Calculated properties

Task: estimate the DFT-r2SCAN result for Sr2AlBiO6 [I4/m, No. 87] (remark: doubtful).
Answer: orientationally averaged effective hole mass (harmonic average) 1.288 m0

Task: estimate the rVV10 result for SrCaSCl2 [P2/m, No. 10].
Answer: K_0 26 GPa

Task: estimate the DFT-PBEsol result for the (11-20) facet of MgCuAs [P6_3mc, No. 186] (d_slab = 4.1 Å).
Answer: surface formation energy 0.98 J m-2

Q: What does MS0 give for YIn7P8 [P4/mmm, No. 123] (dopants on mutually distant sites)?
A: The electronic DOS in a window of about ±0.4 eV centered on the Fermi energy is 0.425 states/eV per atom.

Task: estimate the DFT-HSE06 result for the (100) facet of Mg4NiO5 [C2/m, No. 12] (d_slab = 8.6 Å).
Answer: ionization potential 4.05 eV

Q: What does DFT-HSE06 give for a (110) slab of MgTiZn2 (about 9 Å thick, with aluminum in place of the outermost magnesium)?
A: The electron work function is 4.47 eV.

Task: estimate the DFT-PBEsol result for a Te-for-I substitution in SrAcO2I [I4mm, No. 107] (1 in every 5 substituted).
Answer: net μ_spin per cell 1 Bohr magnetons and max. atomic spin moment m_s 0.306 Bohr magnetons

Q: What does PBEsol+DMFT give for a Ge-for-Al substitution in gamma-titanium aluminide [P4/mmm, No. 123] (1 in every 16 substituted)?
A: The largest long-lived d-shell local moment in the paramagnetic state is 0.283 Bohr magnetons and the largest instantaneous d-electron local moment is 1.659 Bohr magnetons.

Task: estimate the DFT-PBEsol result for the (110) surface of MgPd2Cu [Fm-3m] (10.7 Å film).
Answer: electron work function 4.38 eV

Q: What does DFT-HSE06 give for a Nb-for-Zr substitution in Hf2ZrIrAu2Al3 [Amm2, No. 38] (1 in every 4 substituted)?
A: The substitution energy E_sub is 1.23 eV.

Task: estimate the HSE12s result for a neutral Sr monovacancy in BaSrPBr [R3m, No. 160] (supercell of 28 atoms).
Answer: computed maximum bandgap in the neighbourhood of the Fermi energy 1.048 eV, computed energy separation between the highest filled and lowest empty states 0.598 eV, net μ_spin per cell 2 Bohr magnetons and max. atomic spin moment m_s 0.244 Bohr magnetons

Task: estimate the SCAN+rVV10 result for the (001) facet of Ta (tantalum) [Im-3m, No. 229] (d_slab = 14.8 Å).
Answer: electronic DOS in a window of about ±0.2 eV centered on the Fermi energy 0.981 states/eV per atom